Computed values

r²SCAN shifted to the HSE06 gap+SOC gives Cs2PbCl2F2 (space group I4/mmm) a RI (long-wavelength limit) of 1.75, an optical permittivity ε_opt of 3.05, a n(589 nm) of 1.79, a static electronic birefringence of 0.107, an optical birefringence at 589 nm of 0.121 and an Abbe number of 22.